| Crystal | Symmetry | Method | Density of electronic states g(E) within roughly 0.4 eV on either side of the Fermi level [states/eV per atom] | Spin polarization around the Fermi energy [%] | Maximum local spin moment [Bohr magnetons] |
|---|---|---|---|---|---|
| AuCsTe3U | Cmcm, orthorhombic | TM | 0.495 | 96.98 | 2.173 |